Calculated properties

We ran r2SCAN+rVV10, Reuss's bound at 300 K on LiBiSe2 (space group Fd-3m) and found that its bulk modulus in the Reuss approximation at room temperature from the r2SCAN meta-GGA is 38.1 GPa. We ran DD-r2SCANH with spin-orbit coupling on In2TeSe4 (space group I4/m) and found that its smallest vertical gap relative to the band gap E$_g$, both from DD-r2SCANH is 0.15 eV. We ran r2SCAN+U on FeO2 (space group C2/m) and found that its calculated energy gap is 2.0 eV. When monoclinic O7 Rb2 Se2 (space group C2/c) is calculated with r2SCAN meta-GGA, the magnetic moment is 0.0 μ_B/atom. We ran r2SCAN meta-GGA on the (01-15) surface of IrPtSb3 (space group R-3) and found that its E$_{surf}$ is 0.9 J/m2. We ran r2SCAN meta-GGA on rhombohedral Ag6 Cu3 Eu2 In8 (space group R-3m) (remark: the magnetic order is undecided) and found that its magnetic moment is 0.0 μ_B/atom. We ran r2SCAN meta-GGA on the rhombohedral Be1 O3 Si1(01-12) surface (space group R-3c) and found that its E$_{surf}$ is 1.0 J/m2. When rhombohedral Cu1 Sb1 Sn2 Te4 (space group R3m) is calculated with r2SCAN meta-GGA, the density is 6.39 g/cm^3, the energy above the convex hull of competing phases is 37 meV atom⁻¹ and the cohesive energy per atom is 2.91 eV/atom. We ran r2SCAN, quasi-harmonic to first order on cubic Mg1 O4 Sc2 (space group Fd-3m) and found that its r²SCAN orientation-averaged coefficient of linear thermal expansion at room temperature is 6.8 10⁻⁶/K, its mean α$_L$ (r²SCAN, 300–1000 K) is 8.4 10⁻⁶/K, its thermodynamic Gruneisen parameter γ$_{th}$ at room temperature from the r2SCAN meta-GGA is 1.18 and its α$_V$ B$_T$ (300 K, r²SCAN) is 3.08 MPa/K. When cubic Al2 Be1 O4 (space group Fd-3m) (temperature: 300) is calculated with r2SCAN meta-GGA, the r2SCAN BTE lattice thermal conductivity along c at room temperature is 35.00 W/mK. Experiment gives Al2 Be1 O4 (olivine, Pnma) a thermal conductivity of 0.23 W/(cm K) (single crystal). We ran r2SCAN meta-GGA on trigonal Cu15 Ge1 S24 Zn8 (space group P3m1) and found that its compression modulus is 84 GPa. We ran r2SCAN+rVV10 on rhombohedral Ag1 Bi2 Se4 Tl1 (space group R-3m) and found that its formation energy is -0.4 eV/atom.